Simulation summary

crystal  symmetry  method  enthalpy of formation [eV/atom]
Mg<sub>3</sub>Rh<sub>4</sub>Ta  R-3m, no. 166  DFT (LDA)  -0.6